Simulation summary

LuWC2 in Fd-3m, (100) surface, slab: large | r2SCAN meta-GGA | adsorption energy of H by r2SCAN -0.62 eV
trigonal C2 In2 Ta3 in P-3m1, no. 164, compare: mixture | DFT (PBEsol) | band gap in PBEsol 0.00 eV
orthorhombic ordered Ga$_{0.2}$Al$_{0.8}$N in Cmc2$_1$, no. 36 | r2SCAN meta-GGA | density 3.88 g/cm³ | energy above competing phases 2 meV/atom | cohesive energy 5.55 eV/atom
cubic As4 O12 Si3 in I-43d, no. 220 | r2SCAN meta-GGA | computed band gap 5.55 eV
orthorhombic Au2 In3 Na1 in Cmcm, no. 63, hydrogen interstitial | r2SCAN meta-GGA | binding energy of one added H atom -0.46 eV | volume that one added H atom takes up 6.6 Å³ | change of the cell's net moment with one H atom added 0.00 μB
orthorhombic Al2 Ca2 Ir1 Pd7 in Pmmm, no. 47, boron interstitial | r2SCAN meta-GGA | binding energy of one added B atom 3.10 eV | volume that one added B atom takes up 6.6 Å³ | change of the cell's net moment with one B atom added 2.02 μB
tetragonal N1 Sc1 V1 in P4/nmm, no. 129 | r2SCAN meta-GGA | volume 12.5 Å³ per atom
Li2Y14IrO14I7Br12 in P-1 | r2SCAN meta-GGA | density 4.82 g/cm³ | cohesive energy 5.42 eV/atom
trigonal As1 Li1 O6 Te1 in P312, no. 149 | r2SCAN+rVV10 | density 5.15 g/cm³ | energy above competing phases 2 meV/atom | cohesive energy 4.13 eV/atom
tetragonal Ge2 Mo11 Re2 in I4/mmm, no. 139 | r2SCAN meta-GGA | volume 15.4 Å³ per atom
orthorhombic Ir2 K6 O9 in Pmmn, no. 59 | r2SCAN meta-GGA (remark: the crystal is unstable) | energy to give off O2 1.16 eV per molecule
Na3Ga3As4O12 in I-43d | r2SCAN meta-GGA | density 3.42 g/cm³ | energy above competing phases -4 meV/atom | cohesive energy 4.35 eV/atom
K2ZnO2 in Ibam | HSE06 hybrid DFT | computed band gap 3.62 eV
rhombohedral Be1 Te2 Zn1 in R3m, no. 160 | DD-r2SCANH with spin-orbit coupling | excess of the least direct gap over the band gap by DD-r2SCANH 0.40 eV
InGaAl2Sb4 in I-42m | a fit to the RPA's screening (on r2SCAN's bands) | inverse range of the screening 1.14 Å⁻¹
Ir4SnSb3 in Pmmn | r2SCAN meta-GGA | formation energy -0.25 eV per atom